Computed values

Calculations on Ge on Si's site next to interstitial F in α-quartz SiO2 [P3221] (in its lowest form at each charge) with DD-r2SCAN (remark: the supercell may bias an open shell's anisotropy; not checked against measurements) yield a strain derivative of the formation energy in charge state 0 under tensile biaxial strain in the (001) plane of -35 meV/%, a lowest slope of formation energy vs. tensile strain among defect orientations, uniaxial stress along [100], charge 0 of -16 meV/% and a strain sensitivity of the defect formation energy under [100] uniaxial tensile stress, signed maximum over orientations (q = 0) of -12 meV/%. Calculations on a defect pair of substitutional Sc on the Hf site and substitutional C on the O site in baddeleyite-type hafnia (in its lowest form at each charge) with HSE (remark: the spin is unsure; the supercell may bias an open shell's anisotropy; not checked against measurements) yield a strain derivative of the defect formation energy, dE_f/dε, for biaxial tension in the (001) plane, q = +1, EF at the VBM of 23 meV/% and a dE_f/dε (uniaxial stress ∥ [100], tensile ε > 0, q = +1, EF = E_VBM) of -20 meV/%. With r²SCAN, we obtain for a defect pair of substitutional Ge on the Y site and substitutional Ca on the Y site in bixbyite yttria (in its lowest form at each charge) (remark: the supercell may bias an open shell's anisotropy; not checked against measurements) a lowest (most negative or least positive) strain derivative of the formation energy among defect orientations, (001) biaxial tension, charge state +2, Fermi level at the valence band maximum of -7 meV/%, an upper bound over defect orientations of the formation energy change per unit tensile biaxial strain in the (001) plane, charge +2, Fermi level at VBM of 96 meV/%, a dE_f/dε for uniaxial stress ∥ [110] (ε > 0 in tension, q = +2, EF = E_VBM, min. over orientations) of -10 meV/% and a formation energy change per unit tensile strain under [110] uniaxial stress, highest value over orientations, q = +2, EF at the valence band maximum of 47 meV/%. With HSEsol, we obtain for a defect pair of substitutional Sb on the Sn site and substitutional Ga on the Sn site in rutile tin dioxide (in its lowest form at each charge) (remark: the pair may not be bound; the supercell may bias an open shell's anisotropy; not checked against measurements) a strain derivative of the defect formation energy, dE_f/dε, for biaxial tension in the (001) plane, q = +2, EF at the VBM of 63 meV/% and a dE_f/dε (uniaxial stress ∥ [100], tensile ε > 0, q = +2, EF = E_VBM) of 12 meV/%.